monoclinic ZrO2 (P21/c), interstitial F, charge -1 / r²SCAN (remark: such values missed their lab check, which had only other elements) / defect-induced change in the 3d binding energy of one zirconium atom 2.2 Å from the center of the defect (initial-state model, relative to the perfect crystal): -0.10 eV / defect-induced change in the 3d binding energy of one zirconium atom 2.3 Å from the center of the defect (initial-state model, relative to the perfect crystal): -0.01 eV / defect-induced change in the 3d binding energy of one zirconium atom 2.4 Å from the center of the defect (initial-state model, relative to the perfect crystal): 0.18 eV / initial-state Zr 3d core-level binding-energy shift relative to the perfect crystal (single atom 3.1 Å from the defect center, lower value of the 2 inequivalent sites at that distance): -0.15 eV / initial-state Zr 3d core-level binding energy shift relative to the pristine crystal for an atom 3.1 Å from the defect center (higher value of 2 inequivalent site types at that distance): -0.08 eV / defect-induced change in the 3d binding energy of one zirconium atom 3.3 Å from the center of the defect (initial-state model, relative to the perfect crystal): -0.20 eV